Simulation summary

single He atom inserted into amorphous TiN, mean over cells, most stable site half filled in equilibrium with ideal He gas
functional: RPBE on rescaled r²SCAN geometries
remark: not checked against measurements; a learned potential made the glass
log10 of the gas pressure in bar (25 °C): 23.8
log10 of the gas pressure in bar (100 °C): 20.2
log10 of the gas pressure in bar (400 °C): 13.7